Simulation summary

FeIr7 (Fm-3m), at 20 GPa by HISS (remark: not the ground state) => spin polarisation near the Fermi level -3.48 %, highest spin moment of any atom 3.746 Bohr magnetons
monoclinic Y5LaCl6 (No. 8) by rVV10 => density 3.837 g cm⁻³, average distance from each atom to its closest neighbor 2.795 Å, cell parameter a 6.539 Å, b 11.32 Å, unit-cell edge length c 9.556 Å, β angle of the conventional unit cell 103.2 degrees
tetragonal Ag2RhMg3 (No. 123) by PET-MAD-S 1.6 (machine-learned potential) => c44 61.49 GPa, ν (Hill average) 0.271, speed of sound (longitudinal, polycrystalline) 4.544 km s⁻¹, vt (polycrystal) 2.546 km s⁻¹, ΘD (elastic) 330.0 K
rhombohedral InAl4P3Bi2 (No. 160) by HSE06 (remark: doubtful: it includes the strain energy of another functional's geometry) => ΔEf -0.29 eV/atom
rhombohedral Ga3Sc4N7 (No. 160), with the lattice vectors of Sc4In3N7 by HSE12s => theoretical minimum direct energy gap 2.494 eV
cubic ZnHgRb2F6 (No. 225) by PBEsol => ν (Hill average) 0.350, speed of sound (longitudinal, polycrystalline) 4.159 km s⁻¹, vt (polycrystal) 1.995 km s⁻¹, ΘD (elastic) 264.6 K
rhombohedral Sc2AsS (No. 166) by r2SCAN => bulk resistivity × MFP, basal plane 14.45 10⁻¹⁶ Ω m², ρλ along the c-axis 13.55 10⁻¹⁶ Ω m²
tetragonal Mn3Ba2As2O2 (No. 119) by HSE06 => highest spin moment of any atom 4.398 Bohr magnetons
tetragonal SnLa2CaN (No. 123) by PET-MAD-S 1.6 (machine-learned potential) => c44 53.53 GPa, ν (Hill average) 0.243, speed of sound (longitudinal, polycrystalline) 4.772 km s⁻¹, vt (polycrystal) 2.780 km s⁻¹, ΘD (elastic) 311.9 K
Sc3Rh2 (P-3m1) by PET-OMat-S (machine-learned potential) => ΔEf -0.75 eV/atom
monoclinic SrP3 (No. 12) by PBEsol => frequency of the lowest Γ-point optical mode (negative values denote imaginary frequencies) 70.38 cm-1
orthorhombic arsenic trifluoride (No. 63) by PET-OMat-S+D3(BJ) (machine-learned potential) (remark: without LO-TO splitting) => highest Γ-point phonon frequency 624 cm-1